Calculated properties

Cs₂SnBr₃ClI₂ [Fmm2]
functional: r2SCAN
conduction-band effective mass: 0.38 m_0

Y₃Mn₄Sn₄ [Immm]
functional: PBEsol
bulk modulus B_0: 75 GPa

SrMgCu2Ga2 [P-3m1], (11-20) surface, 8.5 Å film
functional: PBEsol
WF: 3.74 eV

FrNa2SbS4 [I-42m], (100) surface, 3.7 Å film
functional: r2SCAN+rVV10
valence band maximum below the vacuum level: 5.89 eV

RhSn4 [I41/acd], (001) surface, 5.8 Å film
functional: HSE06
calculated band gap E_g: 0.00 eV

Pd₂F₅ [P1̄], neutral vacancy on the fluorine sublattice (site 5 of 5), 28-atom cell
functional: PBEsol
electronic DOS in a window of about ±0.4 eV centered on the Fermi energy: 0.518 states/eV per atom

CrW7B8 [C2]
functional: SevenNet-0 (machine-learned potential)
atomic volume: 10.4 Å³/atom

MnAu₂Zn(1 1 0) surface [Fm3̄m], 4.4 Å film
functional: HSE06
electronic DOS in a window of about ±0.2 eV centered on the Fermi energy: 0.384 states/eV per atom
maximum local spin moment: 4.585 Bohr magnetons

Ca₂GaSi [Amm2]
functional: vdW-DF3-opt1
electronic DOS in a window of about ±0.2 eV centered on the Fermi energy: 0.343 states/eV per atom
Fermi velocity averaged over the Fermi surface: 4.015 10⁵ m/s

MgRh₂ [Fd3̄m], iridium substituting for rhodium, 1 in 16
functional: v2-sregTM
electronic DOS in a window of about ±0.4 eV centered on the Fermi energy: 0.969 states/eV per atom

CsMnBiCl6 [P312], neutral Cl vacancy, 27-atom cell, from the pure elements
functional: LDA
remark: doubtful: it includes the strain energy of another functional's geometry
formation energy: 3.10 eV

Ba₂IrRh₃Ga₁₀ [Cm]
functional: r2SCAN+SOC
remark: doubtful: it includes the strain energy of another functional's geometry
ΔE_f: -0.59 eV atom⁻¹

CaVGe3 [P63/mmc], (10-10) surface, 21.3 Å film
functional: HISS
remark: doubtful: it includes the strain energy of another functional's geometry
specific surface energy: 0.90 J m⁻²

RuPtAl4 [R-3m], (11-20) surface, 8.3 Å film
functional: AM05
remark: doubtful: it includes the strain energy of another functional's geometry
specific surface energy: 1.55 J m⁻²

Sc₃In₃Ga₂N₈ [Cm]
functional: evGW@r2SCAN
calculated largest energy gap near the Fermi level: 2.108 eV
calculated occupied-unoccupied gap: 2.108 eV

Zr2V3Cr [R-3m], Ta substituting for Zr, 1 in 8
functional: HSE06
substitution energy: -0.50 eV